{"compound": "a Ga dangling bond (backed by three N) with added NH2 near the interface of Si3N4 on the polar faces of GaN", "system": "0.6 Å into the GaN from interface 1, the Ga face, (0001), of GaN against Si3N4", "method": "HISS", "remark": "one site in one model; the site was built around H, so may be tight; a lower structure may be missing; its depth differs with its charge; not checked against measurements", "E_b (positive if bound) relative to an isolated NH₂ radical at fixed charge 0 [eV]": 2.92, "NH₂ dissociation energy to the free NH₂ radical, Fermi level at the valence-band edge of GaN [eV]": -0.08, "binding energy relative to an isolated NH₂ radical (positive if bound), E_F at the middle of the GaN gap [eV]": 1.94, "NH₂ removal energy to a free NH₂ radical with E_F at the GaN conduction-band minimum [eV]": 2.53}